First-principles data

K2BaCd2Te4 (C2/m), (010) surface, 9.2 Å film by DFT-PBEsol => average nearest-neighbour interatomic distance 2.947 angstrom, geometric slab thickness excluding atomic radii 7.675 angstrom, shortest interatomic contact 2.626 angstrom
dinickel germanide (Ni$_{2}$Ge) (P6$_{3}$/mmc, hexagonal), Zr dopant on a Ni site (Zr$_\text{Ni}$) (14-fold site), 1 in 24 by DFT-PBEsol => energy of substitution -0.25 eV
VZrHfS$_{6}$ (P312, trigonal), free-standing 2D crystal, 1 layer by r²SCAN+D3(BJ) => ΔH$_{f}$ -1.47 eV per atom
palladium (Pd) (R$\bar{3}$m, rhombohedral), (0001)-oriented surface, 4.5 Å film by EAM (force field) => specific surface energy 1.19 J/m^2 [expt.: Pd (fcc, Fm-3m): mean surface energy 2.1 J/m²]